PBE+D3(BJ) predicts that CuAu-I-type GaAs0.5Sb0.5 (+4.5% strain applied along the [001] axis) has a V/N of 26.6 Å^3/atom. PET-OMat-S (machine-learned potential) predicts that Ni6CoMn (P4/mmm) has a shear modulus (VRH average) of 90.98 GPa, a Young's modulus (Voigt–Reuss–Hill average) of 233.8 GPa, an elastic tensor component C11 of 253.1 GPa, an elastic tensor component C12 of 144.5 GPa, an elastic tensor component C13 of 145.3 GPa and an elastic tensor component C33 of 251.8 GPa. r2SCAN gives FeLiP (P4/nmm) (+3% strain applied along the [001] axis) a mean transverse normal strain of -0.444 %. r2SCAN gives Hf4C3N (Pm-3m) (remark: doubtful: it includes the strain energy of another functional's geometry) a ΔH_f of -1.38 eV per atom. SCAN predicts that Li4GeO4 (P-1) has a calculated E_gap of 4.57 eV. r2SCAN predicts that CdGe2Te3 (P-3m1) has a calculated E_gap of 0.00 eV. PBEsol gives PbAl2Mn2Si (P4mm) (nonmagnetic calculation) a N(E) within ~0.4 eV of E_F of 0.989 states/eV per atom. PBEsol predicts that AlBN2 (Cm) (+4.5% strain applied along the [010] axis) has a cell parameter a of 11.19 Å, a cell parameter along the b axis of 2.787 Å, a c of 4.872 Å, a volumetric mass density of 3.092 g/cc, a mean nearest-neighbor separation of 1.599 Å and a d_min(Al–first shell) of 1.857 Å.